Compound; Space group; System; Functional; Result
HfMoSi4; P4/mmm; -; r2SCAN; c-axis resistivity–mean free path product 29.82 10⁻¹⁶ Ω m²
C15 TaV2; Fd-3m; +3% biaxial strain in the (001) plane; PBEsol; "c-axis resistivity–mean free path product 9.071 10⁻¹⁶ Ω m²; elastic strain energy 16.73 meV per atom; ⟨σ∥⟩ (tension positive) 6.505 GPa"
AlB2-type zirconium boride; -; 2.5 GPa; PBEsol; c-axis resistivity–mean free path product 24.14 10⁻¹⁶ Ω m²
CsCl-type MgPd; #221; under biaxial strain of +2% in the (001) plane, other dimensions fixed; r2SCAN; "c-axis resistivity–mean free path product 8.735 10⁻¹⁶ Ω m²; ⟨σ∥⟩ (tension positive) 3.432 GPa"
TiNbC2; #123; m/n superlattice, m = 1, n = 1; PBE; c-axis resistivity–mean free path product 9.653 10⁻¹⁶ Ω m²
AlB2-type HfB2; P6/mmm; -; PBEsol; c-axis resistivity–mean free path product 23.24 10⁻¹⁶ Ω m²
L12 LaPd3; -; (001) biaxial strain, ε = -1.2%; PBEsol; "c-axis resistivity–mean free path product 18.32 10⁻¹⁶ Ω m²; elastic strain energy 2.382 meV per atom; ⟨σ∥⟩ (tension positive) -2.087 GPa"
ZrV2C3; #139; fixed ZrTa2C3 cell; PBEsol; c-axis resistivity–mean free path product 10.18 10⁻¹⁶ Ω m²